Calculated properties

compound; system; functional; remark; isotropic ¹¹⁵In hyperfine coupling a [MHz]; axial ¹¹⁵In hyperfine coupling b (A∥ = a + 2b) [MHz]
bixbyite In2O3; Rh dopant on an In site, charge +2, spin 1, on the In site with 6 O at a mean 2.18 Å, about Ci symmetry, nucleus: In with 6 O at 2.10 to 2.45 Å, 3.39 Å from the atom with the most spin, mean of 2 alike; PBEsol on HSE06 geometries; the isotropic part lacks core polarization; 20.1; 3.42